Formula  Symmetry  Case  Functional  Remark  Result  experiment
BaGa2B2O7  No. 63  -  hybrid DFT (HSE06)  -  calculated E_g 6.04 eV  -
Mg2HfN2  No. 164  -  r2SCAN+rVV10  -  mass per unit volume 6.35 g cm⁻³; energy relative to competing phases 115 meV per atom; E_coh 5.26 eV atom⁻¹; N(E_F) 0.18 per eV per atom  -
LiNbO3-type PbNiO3  -  -  r2SCAN+U  -  site magnetic moment (max.) 1.67 μB; spontaneous magnetization 0.00 T; min(E_non-FM) − E_FM -45 meV per magnetic atom  -
NaBi4Cu3W8O32  No. 2  (013) facet  DFT (r2SCAN)  -  surface energy γ 0.48 J/m^2  -
alpha-BaZn2As2  Pnma  -  DFT (r2SCAN)  -  modulus of elasticity in shear 35 GPa; E 87 GPa  -
WRu3Si2  P4/mmm  -  DFT (r2SCAN)  -  Wulff shape elongation 1; particle flatness (Wulff model) 1.05; weighted surface energy γ̄ (Wulff shape) 2.402 J/m^2; formation energy of a 5 nm nanoparticle -0.219 eV atom⁻¹; Wulff shape sphericity Ψ 0.94  -
Nb2Se  No. 129  -  optB86b-vdW  -  formation energy -0.54 eV atom⁻¹  -
BaGdAgTe3  Cmcm  -  hybrid DFT (HSE06)  -  calculated smallest direct band-gap energy E_g,dir 1.66 eV  -
Sc2CoSn6  No. 65  -  r2SCAN+rVV10  -  magnetic moment 0.00 Bohr magnetons per atom  -
CsCuO  Cmcm  -  hybrid DFT (HSE06)  -  magnetic moment 0.00 Bohr magnetons per atom  -
C14 Ti2Ni3Si  -  -  DFT-PBEsol  -  incompressibility 202 GPa  -
spinel Y2CdS4  -  start: r²SCAN  GW (G₀W₀@r2SCAN)  -  calculated E_g 2.70 eV  -
TaVGeC  P63mc  -  DFT (r2SCAN)  -  incompressibility 206 GPa  -
Ge3Se2S  No. 62  -  HSE06+D3  -  calculated smallest direct band-gap energy E_g,dir 1.53 eV; calculated E_g^SOC 1.51 eV; mass per unit volume 4.99 g cm⁻³; energy relative to competing phases 4 meV per atom  -
Ti8N5  No. 115  isolated La solute atom  DFT (r2SCAN)  -  solution energy of La 2.99 eV; E_sol(La) at the solubility limit 2.99 eV; ΔV per La atom 13.2 Å³  -
Ag2Zn(CO3)2  No. 148  -  derived from HSE06, and from the study of doping limits (r2SCAN, against HSE06's band edges)  -  Fermi energy range ΔE_F between the two doping limits 1.43 eV  -
WSi  No. 129  -  DFT (r2SCAN)  -  volume per atom 14.0 Å³/atom  -
SrCuP  P63/mmc  -  r2SCANh  -  calculated smallest direct band-gap energy E_g,dir 1.28 eV; calculated E_g^SOC 0.44 eV; mass per unit volume 4.87 g cm⁻³; energy relative to competing phases -145 meV per atom  -
Ta3WRu  No. 63  (151) facet  DFT (r2SCAN)  -  surface energy γ 3.01 J/m^2  -
μ-Nb7Fe6  -  -  r2SCAN+rVV10  -  formation energy -0.02 eV atom⁻¹  -
Ca3GeSi2O9  No. 15  -  DFT (r2SCAN)  -  calculated E_g 4.84 eV  -
epsilon-VO(PO4)  No. 9  (010) facet  DFT (r2SCAN)  -  surface energy γ 0.93 J/m^2  -
In2Se  P-3m1  -  r2SCAN+rVV10  -  modulus of elasticity in shear 18 GPa; E 47 GPa  -
perovskite CdSnO3  -  (140) facet  DFT (r2SCAN)  -  surface energy γ 1.40 J/m^2  -
Dy3U2Ru4  No. 12  -  DFT (r2SCAN)  4f moments left out  site magnetic moment (max.) 1.05 μB; spontaneous magnetization 0.00 T; modulus of the electron spin polarization P(E_F) 0.00 %; min(E_non-FM) − E_FM -11 meV per magnetic atom  -
Pd3Al2  I4/mmm  (001) surface  DFT (r2SCAN)  -  surface energy γ 1.52 J/m^2  -
Ru11IrO48  No. 5  -  r2SCAN+rVV10  the magnetic order is undecided  site magnetic moment (max.) 0.24 μB; spontaneous magnetization 0.01 T; min(E_non-FM) − E_FM 0.0 meV per magnetic atom  -
AgIn3As2Te2  No. 115  -  DFT (r2SCAN)  -  magnetic moment 0.00 Bohr magnetons per atom  -
TbRu3B2  P6/mmm  -  DFT (r2SCAN)  -  formation energy -0.52 eV atom⁻¹  -
InAlSb2  No. 115  -  DD-r2SCANH with spin-orbit coupling  -  calculated E_g 1.14 eV  -
weberite-type La3TaO7  No. 63  -  G₀W₀@r2SCAN  -  one-shot GW band gap 5.62 eV  band gap 4.6 eV (orthorhombic weberite)
Ruddlesden-Popper Sr2TiO4  -  -  DFT (r2SCAN)  -  calculated smallest direct band-gap energy E_g,dir 2.59 eV  -